DFT results

## CoPt2Ni (Pmmm)
PBEsol results
net magnetization: 0.8 μ_B/atom

## Sr2MnFeO6 (P4/mmm)
PBE results
net magnetization: 0.7 μ_B/atom

## monoclinic Ni2PtCo (P2/m)
LDA results
net magnetization: 0.9 μ_B/atom

## orthorhombic Mn2SrBaO5 (Pmc2_1), spins ferromagnetic
revPBE results
net magnetization: 0.9 μ_B/atom

## orthorhombic NbVO4 (Cmmm), -1% biaxial strain in the (100) plane
PBE results
net magnetization: 0.3 μ_B/atom

## hexagonal V3RbGe2O9 (P6_3/mmc)
r2SCAN results
net magnetization: 0.4 μ_B/atom

## Fe7Co4Ni3 (P4mm), +2.25% shear strain between [110] and [001]
PBEsol results
net magnetization: 2.0 μ_B/atom

## LuCrAsS (P4/nmm)
PBEsol results
net magnetization: 0.0 μ_B/atom

## orthorhombic FeMnLa (Imma)
PBE results
net magnetization: 1.4 μ_B/atom

## CoAl (R-3m)
PBEsol results
net magnetization: 0.3 μ_B/atom

## rhombohedral Fe3NiO6 (R3)
PW91 results
net magnetization: 0.5 μ_B/atom

## trigonal HfTiCrN3 (P3m1), +1% biaxial strain in the (0001) plane
PBEsol results
net magnetization: 0.3 μ_B/atom

## CrVCl6, two-dimensional crystal, +1% uniaxial strain in its plane, at right angles to a shortest lattice vector, other dimensions held
r2SCAN results
net magnetization: 0.6 μ_B/atom

## fcc cobalt, spins alternating (001) planes
r2SCAN results
net magnetization: 0.0 μ_B/atom
measured: Co (fcc, Fm-3m): saturation moment per atom = 1.7 μB (bulk phase value)

## cubic PtNi3 (Fm-3m)
LDA results
net magnetization: 0.0 μ_B/atom
measured: Ni0.75Pt0.25 (alloy): saturation moment per atom = 0.44 μB

## rhombohedral FeMgO3 (R-3), +2% uniaxial strain along [0001]
PBEsol results
net magnetization: 0.4 μ_B/atom

## orthorhombic iron distannide (FeSn2) (Fmmm), -2% uniaxial strain along [001]
PBE results
net magnetization: 0.0 μ_B/atom

## NiAs-type chromium antimonide
PBEsol results
net magnetization: 1.4 μ_B/atom

## Hf2VSe6, sheet, +2.4% biaxial strain in its plane
WC results
net magnetization: 0.1 μ_B/atom

## ScTiBiAlO6 (R3)
PBEsol results
net magnetization: 0.1 μ_B/atom

## MnFeCo6 (Fm-3m)
PBE results
net magnetization: 1.7 μ_B/atom

## BiFeO3 (Pm-3m)
r2SCAN results
net magnetization: 0.8 μ_B/atom
measured: BiFeO3 (perovskite): saturation moment per atom = 0.01 μB (in a saturating field, 5 K, weak ferromagnetism of canted antiferromagnet, epitaxial film, SQUID magnetometry)

## tetragonal VNiLa2O6 (P4/mmm)
MS2 results
remark: doubtful
net magnetization: 0.3 μ_B/atom

## tetragonal SnFeCa2O6 (P4/mmm)
PBEsol results
net magnetization: 0.3 μ_B/atom

## rhombohedral VCrO3 (R3c), +3% shear strain between [1-100] and [11-20]
LDA results
net magnetization: 0.2 μ_B/atom

## trigonal Mn2AsBr (P3m1), at 2 GPa
rVV10 results
net magnetization: 0.0 μ_B/atom

## tetragonal Ga2Ag2Ce (I4/mmm), on the lattice of CeIr2Ga2
LDA results
net magnetization: 0.1 μ_B/atom

## MoHfSe2Te2, two-dimensional crystal
WC results
remark: doubtful: differences from other cells or methods may come from unequal k-meshes, smearings or other settings
net magnetization: 0.0 μ_B/atom

## trigonal CrTaN2 (P3m1), spins ferromagnetic
PBEsol results
net magnetization: 0.3 μ_B/atom

## HfZrCr3N5 (Imm2)
rSCAN results
net magnetization: 0.8 μ_B/atom

## monoclinic VCrTe4 (P2/m), +5.4% shear strain between [010] and [001]
LDA results
net magnetization: 0.6 μ_B/atom

## orthorhombic Co2Pt2Fe3Mn (Pmmm)
PBE results
net magnetization: 1.9 μ_B/atom